Simulation summary

gaseous CrCp(CO)(NO), name: carbonyl(cyclopentadienyl)(nitrosyl)chromium by binary-encounter-Bethe (BEB) theory on G0W0 levels//ωB97X-D3(BJ) (remark: not checked against measurements; spin-contaminated) → maximum total ionisation cross section by electron impact 22.1 Å², energy of the electron-impact ionisation cross-section maximum 82 eV
monoclinic ZrO2 [P21/c], Al_Zr-Cl_O pair, charge +1, spin 1/2, on the O site with 3 Zr at a mean 2.09 Å, about C1 symmetry, nucleus: O with 3 Zr at 2.06 to 2.15 Å, 2.73 Å from the atom with the most spin by r2SCAN on HSE06 geometries (remark: this charge is never the stable one) → CQ(¹⁷O) -0.40 MHz, Voronoi spin population of the atom 0.024 electrons
bare (111)-oriented bixbyite Y2O3 surface, etch step PF3(g) → F (on 3 Y) + PF2 (on 1 O and 1 Y) (PF3 breaking its P-F bond), 1.94 nm² supercell by r2SCAN+rVV10 (remark: the adsorbed state is a chemically bound adduct; the path starts from an adduct) → ZPE correction to the reactant adsorption energy 0.01 eV
Pd2Al3 [P-3m1], substrate-free layer, 3.1 nm thick, parallel to the (0001) plane, 30-atomic-layer slab, both surfaces Al-terminated, unrelaxed spacing of 1.02 Å to the subsurface Pd layer, T = 300 K, transport along [11-20] by PBEsol on rescaled r2SCAN geometries (remark: not checked against measurements) → ballistic conductance per unit width G/W 21.8 G₀/nm, Sharvin conductance per unit cross section GSh/A 0.546 ×10¹⁵ S/m², ballistic conductance per unit area relative to bulk 0.979, bulk-normalized conductivity (CRTA, same τ as bulk) 0.901
Mo2C [Pbcn], ζ-Fe2N type, a < c < b, (010)[100] shear, other stresses relaxed by DFT-r2SCAN (remark: past the first instability in r2SCAN) → E_strain at shear strain γ = 17.5% 190.4 meV per atom, E_strain at shear strain γ = 21% 255.3 meV per atom, E_strain at shear strain γ = 24.5% 325.0 meV per atom, E_strain at shear strain γ = 28% 398.9 meV per atom
gaseous Ge(NH2)2, name: diamidogermanium by binary-encounter-Bethe (BEB) theory on Hartree-Fock orbitals with an ωB97M-V threshold (remark: this method missed its lab check; its ionization threshold is unsure) → maximum total ionisation cross section by electron impact 8.67 Å²
low-density amorphous structure of InGaZnO4 at 5.53 grams per cubic centimetre, random O atom, defect-free by r2SCAN with half a core hole (remark: such values missed their lab check; a learned potential made the glass) → arithmetic mean of the oxygen K-edge onsets of the 10 sites with bonds to 1 indium, 1 gallium and 1 zinc atoms (defined at 0.25 Mb, 1 eV spectral broadening, energy axis calibrated with the measured ZnO peak) 531.80 eV, arithmetic mean of the oxygen K-edge onsets of the 4 sites with bonds to 1 indium, 1 gallium and 2 zinc atoms (defined at 0.25 Mb, 1 eV spectral broadening, energy axis calibrated with the measured ZnO peak) 532.34 eV, centroid of the O K-edge X-ray absorption spectrum between 528 and 548 eV, broadened by 1 eV, aligned to the experimental peak of ZnO and averaged over 64 sites 538.86 eV, center of gravity of the O K-edge absorption spectrum between 528 and 548 eV (broadened by 1 eV, calibrated against the measured peak of ZnO, lowest of 64 sites) 538.25 eV, highest of 64 site-resolved oxygen K-edge absorption centroids (taken from 528 to 548 eV, spectra broadened by 1 eV and calibrated to the experimental ZnO peak) 539.51 eV, 1σ spread of the O K-edge absorption centroid over 64 sites 0.29 eV
Ta at the Σ7 (321)[-111] symmetric tilt grain boundary in fcc Cu, one solute atom per 0.96 nm² by DFT-PBEsol (remark: the same calculation in r2SCAN missed its lab check) → min E_seg vs. substitutional solute in bulk Cu (E_seg < 0: segregation favored) -0.79 eV
amorphous 1:4:1 indium-gallium-zinc oxide, O atom (neighbours Ga at 1.85 Å (which has 4 O), In at 2.06 Å (4 O), Zn at 2.06 Å (4 O); 3.37 Å from the defect) at an O vacancy (charge +2; the missing O was bonded to 1 In, 1 Ga and 1 Zn; nearest metals Ga at 2.0 Å, Zn at 2.3 Å, In at 2.8 Å, Ga at 3.1 Å and Zn at 3.1 Å), spectrum broadened by 1 eV, photon energies calibrated using the experimental ZnO peak by r2SCAN with half a core hole (remark: such values missed their lab check; a learned potential made the glass; includes a lasting rearrangement of the glass) → photon energy at which the O K-edge absorption cross section first reaches 0.25 Mb 531.34 eV, normalized first moment of the O K-edge XAS spectrum over 528–548 eV 538.63 eV, energy of the 1st of 3 peaks in the oxygen K-edge X-ray absorption spectrum 534.4 eV, energy of the 2nd of 3 peaks in the O K-edge XANES 536.6 eV, O K-edge XANES peak position (peak 3 of 3) 541.8 eV
saddle point for O diffusing into stepped Ru(10-15), adsorbed O at 14.8 nm⁻² (15/cell), least-bound atom only, rest left on the surface, connecting its best site in the top 2.15 Å with its best site 2.15–4.3 Å into the slab by rev-vdW-DF2 → largest atomic displacement in the host lattice caused by all the cell's oxygen atoms together 0.53 Å, substrate distortion energy E_dist per cell from all oxygen atoms combined 3.97 eV
N interstitial at the (101) twin boundary in MnP-type NiSi, most stable solute configuration, Γ = 1/1.01 atoms/nm² by DFT-r2SCAN → Voronoi polyhedral volume of the N solute atom 10.7 Å^3
RuAl [Pm-3m], atomic Cl_ads on the (110) face, (5 4 -1) stepped surface, unreconstructed, step direction [1-11], terrace width 10.9 Å, one Cl every 10.3 Å along the step, Cl at the step bonding to 1 Al and 1 Ru edge atoms by DFT-PBEsol (remark: not checked against measurements) → E − E_terrace,min, lowest of 2 distinct values -0.23 eV, E − E_terrace,min, upper of 2 distinct values -0.20 eV
the gas-phase protolysis RuCl3I + HI → RuCl2I2 + HCl by ωB97X-D3(BJ) (remark: a ground state's spin is unsure) → newly formed Ru–I bond distance in product 1 2.46 Å, Mayer bond order of the new Ru-I bond in the first product 1.24, first product's Hirshfeld charge on ruthenium 0.36 e
F_O in amorphous Ga-Zn oxide (Ga:Zn = 1:5), threefold O site in the pristine host, with Ga at 1.81 Å and Zn at 1.86 and 1.92 Å by DD-PBE0 (remark: a learned potential made the glass; not checked against measurements; one site in one model) → Fermi level, counted upwards from the conduction band minimum, at which the ion takes two electrons and parts into a neutral O vacancy and a distant ion (charge +1) -0.32 eV
ordered Mg0.25Zn0.75Se [P-43m], point defect Ti_Zn, ordered alloy by DFT-r2SCAN → Bader charge on Ti for defect charge state q = +2 1.74 e, Bader charge on Ti for defect charge state q = +1 1.61 e, Bader charge on Ti for defect charge state q = 0 1.35 e
Zn interstitial near the interface of noncrystalline SiO2 on noncrystalline InGaZnO4 (model 2), 0.7 Å inside a-SiO2 from interface 1, O coordination number 4 (q = +2) and 4 (q = 0) by DFT-HSE06 (remark: one site in one model; this method missed its lab check) → 115In isotropic hyperfine interaction at the main spin-bearing atom, charge state +1 10270.2 MHz
an extra H atom in amorphous Ru72B28, in one cell, at the highest saddle of the easiest endless path, with nearby atoms Ru 1.67, Ru 1.69, Ru 1.75 Å away by DFT-r2SCAN (remark: a learned potential made the glass) → lowest of three H normal-mode frequencies (imaginary), host fixed 648 cm⁻¹, ν2 of H (fixed host, ν1 ≤ ν2 ≤ ν3) 1435 cm⁻¹, frequency of the highest of three localized H vibrations with the host held fixed 1921 cm⁻¹
cubic GaP, O_P-H_i pair, charge +2, Cs symmetry, local vibrational mode: the highest of 4, mainly a stretch of O-H by RPBE at r2SCAN's lattice → harmonic vibrational frequency (64-site supercell, single k-point) 3493 cm⁻¹
aqueous cleavage of the Si-O bond of Si(OH)2-O in the ring Si(OH)2O(SiH2O)3 (a cluster model of SiO2) by two HF, 3 additional explicit water molecules, 1 M preassociated etchant, associative pathway by r2SCAN-D4/SMD//B3LYP-D4 (remark: this method missed its lab check; the change with temperature is unreliable) → log10 of the per-bond transition state theory rate in s⁻¹ at 80 °C with 1 M preformed etchant complex 3.7
Hf [P63/mmc], under (10-10)[-12-10] shear, all other stress components relaxed by DFT-r2SCAN → E_strain at shear strain γ = 12.2% 54.6 meV per atom, E_strain at shear strain γ = 14% 65.9 meV per atom
bare amorphous Al2O3, ligand transfer O* + PCl3 → O-PCl2* + Cl*, which hands Cl to a top Al atom (originally bonded to 3 O), 1.11 nm² cell by r2SCAN+rVV10 (remark: not checked against measurements; one patch of a glass that a learned potential made) → adsorption energy of the reactant in the initial state, negative when bound -0.80 eV, E(product) − E(separated reactants) -2.28 eV, reaction energy relative to the separated reactants, at the most favorable site found -2.54 eV
PFO(ads) → PF(ads) + O(ads) on the Rh(100) surface by rev-vdW-DF2 → O-P separation at the saddle point for the dissociating bond 2.09 Å, absolute value of the transition-state imaginary frequency, frozen slab 338 cm⁻¹, Q_ads^TS (Bader, net) -0.48 e, zero-point energy contribution to the forward activation barrier -0.04 eV
reaction HfH(cyclo[CCHCHCHCH])(Cp)* → Hf(cyclo[CCHCHCHCH])(Cp)* + H* on Hf/N-terminated HfN(100) by harmonic transition-state theory on RPBE//rev-vdW-DF2 → log10 of the forward rate coefficient in s⁻¹ at 200 °C 1.3, log10 of the forward rate coefficient in s⁻¹ at 300 °C 3.4, log10 of the forward rate coefficient in s⁻¹ at 400 °C 4.9, log10 of the reverse rate coefficient in s⁻¹ per surface site at 300 °C, for unit coverages of the reacting species 7.6
cubic BAs [F-43m], Sb on B's site, neutral by r2SCAN + T-matrix (remark: not checked against measurements; rough, as its electronic state depends on the k-points; rough, as an atom is too loosely held to be harmonic) → frequency of the lowest phonon-scattering resonance, sharp or broad, determined from scattering phase shifts 1.2 THz